Simulation summary

La2Rh4Sb3As in P-4m2 by DFT (r2SCAN) => worst-axis resistivity scaling figure of merit ρ_0 × λ 54.2 ×10⁻¹⁶ Ω m²
ZnMnIn2F6 in Fm-3m by hybrid DFT (HSE06) => theoretical band gap E_g 3.71 eV